Computed values

r2SCAN shifted to the HSE06 gap gives silver pyrosilicate (P2/c) a calculated absorption edge offset above E$_{g}$ of 0.71 eV, an E$_{onset}$ (direct absorption, α = 10/μm) of 2.88 eV, an α$_{dir}$(589 nm) of 0.92 per μm and an ideal solar conversion efficiency of a 0.5 micron thick PV cell without phonon-assisted absorption of 15.3 %.